Calculated properties

InGaZnO₄ quenched into the amorphous state at 270 K ps⁻¹, O atom (neighbours Ga at 1.82 Å (which has 3 O), Ga at 1.83 Å (4 O), Zn at 2.02 Å (5 O); 2.79 Å from the defect) at an O vacancy (charge +1; the missing O was bonded to 1 Ga and 2 Zn; nearest metals Ga at 1.6 Å, Zn at 2.0 Å, Zn at 2.4 Å, Ga at 2.7 Å and Ga at 2.7 Å) | HSE06 on r²SCAN geometries (remark: a learned potential made the glass; this form is never the stable one in HSE06) | local s spin magnetization inside the PAW sphere: 0.008 electrons | n_p↑ − n_p↓ within the atomic PAW sphere: 0.039 electrons